First-principles data

A freestanding sheet of Bi3S4 (R-3m) (2 layers) was studied in r2SCAN+D3(BJ), where its energy of cleavage equals 0.29 J/m².

A freestanding sheet of HfTe (P4/nmm) (2 layers) was studied in rVV10, where its energy of cleavage equals 0.61 J/m².

Within rVV10, a sheet of AgInP2Se6 (P-31c) (1 layer) is found to have an energy of cleavage of 0.36 J/m².

A freestanding sheet of LiCN4H2O (P-1) (1 layer) was studied in HSE06+D3, where its energy of cleavage equals 0.71 J/m².

A freestanding sheet of Mn2SSe2 (R-3m) (2 layers) was studied in LDA, where its energy of cleavage equals 0.39 J/m².

A freestanding sheet of scandium sesquiselenide (P-3m1) (3 layers) was studied in PET-OMAD-S+D3(BJ) (machine-learned potential), where its energy of cleavage equals 0.60 J/m².

Within r2SCAN+D3(BJ), a freestanding sheet of ordered Zr0.75Ti0.25Te2 (R-3m) (1 layer) is found to have an energy of cleavage of 0.33 J/m².

Within rVV10, a sheet of Sb6Se2Te7 (Cm) (1 layer) is found to have an energy of cleavage of 0.43 J/m².

Within rVV10, a freestanding sheet of cobalt(II) fluorosulfate (P-3) (2 layers) is found to have an energy of cleavage of 0.22 J/m².

Within rVV10, a freestanding sheet of Hf3S4SeTe (Cm) (1 layer) is found to have an energy of cleavage of 0.35 J/m².

Within r2SCAN+D3(BJ), a freestanding sheet of MoVSe4 (Pm) (1 layer) is found to have an energy of cleavage of 0.49 J/m².

A freestanding sheet of Pd5SnTe2 (I4/mmm) (2 layers) was studied in r2SCAN+D3(BJ), where its energy of cleavage equals 0.68 J/m².